Calculated properties

Crystal, Space group, System, Functional, Remark, Result, experimental value
SiO2, Ia-3d, "biaxial ε_∥ = -1.5%, (111) plane", PBEsol, -, lowest zone-center optical phonon frequency (negative if imaginary) -28.12 1/cm; mean clamped-ion dielectric constant 2.068; orientationally averaged refractive index in the long-wavelength limit 1.438; birefringence Δn (n_e − n_o) 0.009, "unstrained SiO2 (amorphous): electronic permittivity 2.15 (high-frequency dielectric constant), refractive index 1.45 (infrared); unstrained SiO2 (quartz (amethyst), P3121): size of the birefringence 0.009 (single crystal)"
La3Mg4Tb, P4/mmm, -, SevenNet-l3i5 (machine-learned potential), -, lowest zone-center optical phonon frequency (negative if imaginary) 39.73 1/cm, -
BeHg6Te7, R3, -, PET-OMAD-S (machine-learned potential), -, lowest zone-center optical phonon frequency (negative if imaginary) 23.72 1/cm, -
Cd2HgZnSeTe3, Pmm2, -, PET-OMat-S (machine-learned potential), -, lowest zone-center optical phonon frequency (negative if imaginary) 23.72 1/cm, -
Ge2Sn2SeTe3, C2/m, -, MACE-MPA-0 (machine-learned potential), -, lowest zone-center optical phonon frequency (negative if imaginary) -61.18 1/cm, -
Cs3SF, Pm-3m, -, WC, -, lowest zone-center optical phonon frequency (negative if imaginary) -37.25 1/cm, -
InBi2Se4, R-3m, -, GFN1-xTB (tight binding), -, lowest zone-center optical phonon frequency (negative if imaginary) 24.68 1/cm, -
KCoSe2, C2/c, -, PET-OMat-S (machine-learned potential), not the ground state, lowest zone-center optical phonon frequency (negative if imaginary) 49.03 1/cm, -